Computed values

Calculations on an O atom (neighbours Ga at 1.83 Å (which has 4 O), In at 2.15 Å (4 O), In at 2.22 Å (6 O), In at 2.31 Å (5 O); 2.43 Å from the defect) at an O vacancy (charge +1; the missing O was bonded to 2 In, 1 Ga and 1 Zn; nearest metals In at 1.9 Å, Zn at 2.3 Å, In at 2.8 Å, Ga at 3.3 Å and Ga at 3.4 Å) in amorphous InGaZnO4 quenched at 270 K/ps with LAK on r2SCAN geometries (remark: a learned potential made the glass; it may ionize in a larger cell; this form is never the stable one in HSE06) yield a spin-up minus spin-down s-electron count in the atomic PAW sphere of 0.010 electrons and an atomic p spin population (PAW sphere) of 0.071 electrons.
Calculations on MoF5(H2O)⁻ (aq) (octahedral coordination, spin triplet) with ωB97M-V/SMD//B3LYP-D4 with no outer waters yield a smallest Mo–F Wiberg bond index (WBI) of 0.54, a highest Wiberg bond index (WBI) between Mo and F of 0.60 and a Mo–OH2 Wiberg bond index of 0.29.
With ωB97M-V//ωB97X-D3(BJ), we obtain for gaseous CFClBr2 (name: dibromochlorofluoromethane) a Br 4p character of the excess-electron orbital in the relaxed anion of 46 %, a C 2p character of the excess-electron orbital in the relaxed anion of 22 %, a C 2s character of the excess-electron orbital in the relaxed anion of 16 %, a Cl 3p character of the excess-electron orbital in the relaxed anion of 7 %, a weight of the relaxed anion's excess-electron orbital outside the span of the occupied free-atom shells of 4 % and an excess-electron orbital RMS radius (optimised anion) of 2.1 Å.
With PBE0-D3(BJ)//ωB97X-D3(BJ), we obtain for the dipolar dissociation (DD) channel e⁻ + TaH5 → H⁻ + [TaH4]⁺ + e⁻ (gas phase) (remark: not checked against measurements) a 0 K thermochemical threshold energy of 9.90 eV.
Calculations on Rh on Si's site in 4H-SiC (P63mc) (on the hexagonal site of Si, net spin 1 μB at charge 0 and 2 μB at charge -1) with HSE06 + one-dimensional multiphonon theory (remark: from an extrapolated curve; other routes probably dominate; such values missed their lab check badly, and real capture can be far faster) yield an electron capture cross-section σ_n at 300 K via direct multiphonon emission, defect charge q = 0 before capture of 1.8e-17 cm², an electron capture cross-section σ_n at 150 K via direct multiphonon emission, defect charge q = 0 before capture of 1.8e-17 cm², an electron capture cross-section σ_n at 450 K via direct multiphonon emission, defect charge q = 0 before capture of 2.6e-17 cm², an electron capture coefficient C_n at 300 K by direct multiphonon capture, initial charge state 0 of 3.6e-10 cm³/s and an E_a of the electron capture cross section around 300 K, defect initially in charge state 0 of 0.01 eV.
Calculations on the reaction Ge2H6 → GeH2(GeH3)* + H* (opening one of the surface's Si-Ge bonds) on hydrogen-passivated Si0.5Ge0.5(100)-(2×1) surface with a single H on every dimer atom (simulation cell cross-section 1.22 nm²) with r2SCAN+rVV10 (remark: one random arrangement of the alloy) yield a Ge-Ge separation at the saddle point (bond formed in the reaction) of 3.69 Å, a d_TS(H–Si) of the bond formed in the reaction of 1.71 Å, a d_TS(Ge–H) of the bond cleaved in the reaction of 1.62 Å, a d_TS(Ge–Si) of the bond cleaved in the reaction of 3.48 Å and a lower bound on the imaginary frequency along the reaction coordinate at the transition state of 92 cm⁻¹.
With TASK on r2SCAN geometries, we obtain for phosphorus-doped SnO2 (space group P42/mnm) with 6.25% of the tin substituted (1.7×10²¹ dopant atoms/cm³) (periodic charge-neutral doping, pristine r2SCAN lattice constants, SOC not included) (remark: not checked against measurements) a folding-corrected band slope dE/dk at the Fermi surface relative to the undoped band's of 1.01, an unfolded spectral weight at the Fermi level of 94 %, a P-derived fraction of the band at the Fermi level E_F of 3.5 % and a contribution of the replaced host atom to the band at the Fermi surface before doping of 3.3 %.
With r2SCAN, we obtain for InP (F-43m) (shear plane (001), shear direction [100], remaining stresses zero) (remark: this method missed its lab check; the crystal gives way abruptly) a theoretical shear strength at the first true-stress peak of 11.4 GPa.
Calculations on the aqueous half-reaction [MoOCl2(H2O)3] + H⁺ + e⁻ ⇌ [MoCl2(OH)(H2O)3] with PBE0-D3(BJ)/SMD//B3LYP-D4 with no outer waters (remark: the same calculation in ωB97M-V/SMD missed its lab check; the method's mean absolute error on like measurements is 0.38 V) yield an E° vs SHE of 0.13 V.
Calculations on the gas-phase reaction SeMeEt → SeMe + Et with ωB97M-V//PBE0-D3(BJ) yield a bond dissociation enthalpy at 298 K of 250.8 kJ/mol, a Gibbs free energy change of the reaction at 298 K and 1 bar of 200 kJ/mol, a Gibbs free energy change of the reaction at 500 K and 1 bar of 165 kJ/mol and a Gibbs free energy change of the reaction at 700 K and 1 bar of 130 kJ/mol.
With r2SCAN+rVV10, we obtain for an unsupported 5-cation-layer ZrO2 (-111) slab cleaved from the monoclinic P21/c phase (adsorbate density 4 H2O/44 Å² on each face) (remark: not checked against measurements) a mean d(M–O_3c) at the surface of 2.13 Å, a ⟨q_Bader⟩ of surface O_3c of -1.32 e, a mean d(M–O_4c) at the surface of 2.20 Å, a ⟨q_Bader⟩ of surface O_4c of -1.36 e, a mean OH–cation bond distance for surface OH with 1 cation neighbour of 2.17 Å and an average Bader charge on surface OH species coordinated to 1 metal atom of -0.69 e.
With r2SCAN, we obtain for polar orthorhombic (Pca21) ZrO2 with La on 3.12% of the cation sites and F on 1.56% of the anion sites (stress-free, one quasi-random Zr31LaO63F cell, uniform polarization reversal with the polar and spacer layers swapping roles) (remark: the same calculation in r2SCAN+rVV10 missed its lab check; real films switch at far lower fields) a theoretical intrinsic coercivity from the steepest slope of the polarization-reversal path, forward of 9.4 MV/cm and a homogeneous-switching coercive field from the path's steepest slope, backward of 8.0 MV/cm.